Calculated properties

Compound & Space group & System & Functional & Remark & Change in the relaxed work of separation per Pb atom (its segregation energy from the crystal to the new surface, negative if it embrittles) [eV] & Relative change in the relaxed work of separation (from the pure crystal's) [%] \\
\hline
Cu & #225 & cleavage fracture on a (111) plane decorated with Pb_Cu substitutional defects, lead sheet concentration 4.52/nm², equivalent to 1 in every 4 primitive planar cells, neutral supercell, split at an interlayer distance of 2.06 Å & RPBE on rescaled r²SCAN geometries & the same calculation in r2SCAN missed its lab check & -2.15 & -66.2 \\
Al & #225 & cleavage fracture on a (111) plane decorated with Pb_Al substitutional defects, lead sheet concentration 3.63/nm², equivalent to 1 in every 4 primitive planar cells, neutral supercell, split at an interlayer distance of 2.30 Å & r²SCAN+rVV10 on r²SCAN geometries & the same calculation in r2SCAN missed its lab check & -2.06 & -54.5 \\